Simulation summary

Calculations on CuAs2O6 in C2/m, No. 12 with r²SCAN+U yield a formation energy of -1.27 eV per atom.
With r²SCAN+rVV10, we obtain for YAgTe2 in P-421m a formation energy of -1.08 eV per atom.
Calculations on Sr2Pd in Pnma, No. 62 with DFT (r2SCAN) yield a formation energy of -0.41 eV per atom.
Calculations on ZrNbTc2 in Fm-3m, No. 225 with DFT (r2SCAN) yield a formation energy of -0.43 eV per atom.
Calculations on RbBiSe2 in R-3m, No. 166 with r²SCAN+rVV10 yield a formation energy of -0.92 eV per atom.
Calculations on MnZr23N12 in Pmm2, No. 25 (treated as non-magnetic) with DFT (r2SCAN) yield a formation energy of -1.29 eV per atom.
Calculations on Pd4PbSb3 in Imm2 with DFT (r2SCAN) yield a formation energy of -0.42 eV per atom.
Calculations on Hf5Te in C2/m, No. 12 with DFT (r2SCAN) yield a formation energy of -0.13 eV per atom.